Calculated properties

[r2SCAN] amorphous oxide of Ga and Zn in the atomic ratio 5:1, O atom (bonded to 3 Ga; 3.08 Å from the defect) at interstitial H (charge -1; as H on metal; nearest metals Ga at 1.6 Å, Ga at 2.4 Å, Ga at 2.9 Å, Ga at 3.0 Å and Zn at 3.1 Å) (remark: not checked against measurements; a learned potential made the glass; usually not the lowest form at this charge; without the cell's charged background, about 0.2 eV higher per unit of positive charge; with the core hole its sign may differ): ΔEB(O 1s, initial state) with respect to the pristine-film O average = -0.04 eV, initial-state chemical shift of the O 1s XPS binding energy from the same atom's defect-free value = -0.37 eV
[ωB97X-D3(BJ)] the transition state of the gas-phase reaction HfCp2Cl2 + C6H5OH → Hf(OC6H5)CpCl2 + CpH, singlet path; second reactant: a molecular model of a phenolic hydroxyl; surface modeled: an oxidised carbon mask, or a resist: forming H–C bond length = 1.39 Å, MBO(H···C) for the bond being formed = 0.47
[HISS + transition-state theory with r2SCAN prefactors] one H atom captured in an O vacancy in a-InGaZnO_x (In:Ga:Zn = 3:2:1), mean over sites (remark: a learned potential made the glass; not checked against measurements; in r2SCAN it would probably ionise first at some sites): log10 of the rate in Hz at 100 °C for the lowest-barrier hop that takes H off a metal and into a hydroxyl, charge +1 = -5.8, log10 of the rate in Hz at 250 °C for the lowest-barrier hop that takes H off a metal and into a hydroxyl, charge +1 = -0.4, log10 of the rate in Hz at 400 °C for the lowest-barrier hop that takes H off a metal and into a hydroxyl, charge +1 = 2.7
[r2SCAN-D4//ωB97X-D3(BJ)] reaction CF2ClBr(g) + e⁻ → CF2Br⁺(g) + Cl(g) + 2e⁻: reaction threshold energy from thermochemistry at 0 K = 11.72 eV
[ωB97X-D3(BJ)] gaseous Zn(tBu)2⁺, doublet, cation of: bis(tert-butyl)zinc: center-to-ligand Zn-C separation = 2.089 Å, θ_C-Zn-C = 180 degrees
[optB88-vdW//rev-vdW-DF2] the reaction CN* → C* + N* on Ru(0001) precovered with 3.9 CN per nm², 1.02 nm² cell (remark: the same calculation in rev-vdW-DF2 missed its lab check on clean surfaces' barriers): activation barrier relative to the adsorbed reactant = 1.62 eV, transition-state energy relative to the separately adsorbed products = 2.04 eV, difference in gas-referenced transition-state energy between the covered and clean surfaces (covered − clean) = 0.63 eV
[a collision-limit estimate on CCSD(T)//PBE0-D3(BJ)] gas-phase reaction HfCl2(NH2)2 → HfCl(NH2)2 + Cl (remark: not checked against measurements): log10 of an upper bound on the high-pressure rate constant in s⁻¹ at 200 °C = -40.1, log10 of an upper bound on the high-pressure rate constant in s⁻¹ at 300 °C = -30.2, log10 of an upper bound on the high-pressure rate constant in s⁻¹ at 400 °C = -23.2
[r2SCAN+rVV10] hydroxylated m-ZrO2(-111) surface (4.5 bridging OH/nm²), reaction C2H3O2* + H2O → AcOH + OH* at a full inhibitor layer of acetic acid (bound by AcOH + OH* → C2H3O2* + H2O; 4.5 per nm²), 1.33 nm² cell (remark: the saddle may be that of another motion): H–O separation at the saddle point for the bond that forms = 0.98 Å, O–Zr separation at the saddle point for the bond that forms = 2.05 Å, dTS(O–H) of the bond cleaved in the reaction = 2.82 Å, shorter of the two scissile oxygen–zirconium bond distances at the transition state = 2.38 Å, oxygen–zirconium distance in the transition state for the longer of the two such bonds broken in the reaction = 4.56 Å, TS imaginary frequency (lower bound) = 104 cm⁻¹
[HISS] F_O in amorphous In-Zn oxide (In:Zn = 1:2), at an O site originally bonded to Zn at 1.95 Å, Zn at 2.03 Å, In at 2.12 Å, In at 2.51 Å (remark: a learned potential made the glass; not checked against measurements; one site in one model): transition level ε(1+/1−) measured down from the CBM = -0.74 eV
[ωB97M-V/C-PCM//B3LYP-D4] transformation of Si(OH)3(NHSi(OH)3) into Si(OH)3(NH2) and Si(OH)4 by reaction with H2O under aqueous conditions, undissociated molecules at 1 mol/L in pure water, no explicit solvent (remark: checked against only a few measurements): ΔG of reaction (25 °C) = -44.0 kJ/mol
[scalar-relativistic MP2] isolated neutral C–Ag atom pair, lowest electronic state found, relative to the separate atoms (remark: not checked against measurements): interatomic potential at 0.45 Å = 794.9 eV, interatomic potential at 0.5 Å = 595.3 eV, interatomic potential at 0.6 Å = 335.8 eV, interatomic potential at 0.7 Å = 187.5 eV, interatomic potential at 0.8 Å = 106.7 eV, interatomic potential at 0.9 Å = 62.27 eV
[r2SCAN+rVV10] otherwise H-covered Si(001)-2×1, reaction SiHCl3(g) → SiHCl2* + Cl* (dissociative adsorption; SiHCl2 goes to the Si atom and Cl to the Sb atom) at the two atoms of one dimer (bare Si and bare Sb), 2.36 nm² cell (remark: this method missed its lab check on barriers; a lower path may exist; other bonds change too; the surface rearranged as it relaxed): forward barrier from the beginning of the reaction path = 0.99 eV, transition-state energy relative to the separated reactants = 0.62 eV, activation energy of the reverse reaction = 0.67 eV, overall energy barrier (largest rise from any state to a later one) = 0.99 eV
[ωB97X-D3(BJ)] transition state for gas-phase oxidative addition of NH3 to MoBr4 to give MoH(NH2)Br4, singlet path: breaking N–H bond length = 1.45 Å, breaking-bond N-H MBO = 0.29, forming Mo–N bond length = 1.98 Å, MBO(Mo···N) for the bond being formed = 0.99, forming Mo–H bond length = 1.65 Å, MBO(Mo···H) for the bond being formed = 0.59
[r2SCAN-D4//ωB97X-D3(BJ)] the gas-phase dissociative electron attachment e⁻ + LaCl2(NMe2) → LaCl2 + NMe2⁻ (remark: not checked against measurements): reaction threshold energy from thermochemistry at 0 K = 3.08 eV
[r2SCAN+rVV10//rev-vdW-DF2] Al(C2H5)F2* dissociation into AlF2* and C2H5* on the Al/Ni-terminated NiAl(110) surface (remark: this method puts whole depositions too far uphill): ΔEr (each adsorbed species calculated separately) = 0.73 eV
[CCSD(T)//ωB97X-D3(BJ)] neutral loss of NCO on electron ionization of gaseous Te(NCO)2 (products: Te(NCO)⁺ + NCO + 2 e⁻) (remark: not checked against measurements): reaction threshold energy from thermochemistry at 0 K = 11.27 eV